First-principles data

When a (11-20) film of GaP (about 8 Å thick, with As for the outermost P) is calculated with HSE06@PBE, the E_vac − E_CBM is 3.45 eV.
When cubic silver oxide(111) (Pn-3m) (5.4 Å film) is calculated with PBE+D3(BJ), the E_vac − E_CBM is 4.67 eV.
We ran PBEsol+D3 on vacancy-ordered double perovskite cesium tellurium chloride(111) (12.1 Å film) and found that its E_vac − E_CBM is 3.53 eV.
We ran HSE06@PBE on a 2D form of ordered Hf0.8Zr0.2Se2 (C2/m) (2 layers) and found that its E_vac − E_CBM is 4.65 eV.
We ran PBEsol+D3(BJ) on HgZnSeTe(11-20) (P3m1) (10.8 Å film) and found that its E_vac − E_CBM is 4.51 eV.
We ran LDA on the (11-20) surface of InGaAsSb (R3m) (6.6 Å film) and found that its E_vac − E_CBM is 4.70 eV.
We ran GGA-PBEsol on the (110) surface of ThSiO4 (I41/amd) (12.6 Å film) and found that its E_vac − E_CBM is 2.78 eV.
We ran HSE06@PBE on ordered Sn0.5Si0.5O2(010) (Cmmm) (9.8 Å film) and found that its E_vac − E_CBM is 5.44 eV.
When ordered In0.5Al0.5Sb(11-20) (P3m1) (4.5 Å film) is calculated with HSE06@PBE, the E_vac − E_CBM is 3.48 eV.
When SnGeSSe(11-20) (R3m) (6.0 Å film) is calculated with GGA-PBEsol, the E_vac − E_CBM is 4.08 eV.
When the (110) surface of orthorhombic tridymite (SiO2) (C2221) (4.4 Å film) is calculated with HSE06@PBE, the E_vac − E_CBM is 2.50 eV. When SiO2 (phase not stated) is measured, the electron affinity is 0.9 eV.
When a sheet of PbHgSe2 (R3m) (2 layers) is calculated with r²SCAN+D3(BJ) (remark: doubtful), the E_vac − E_CBM is 5.73 eV.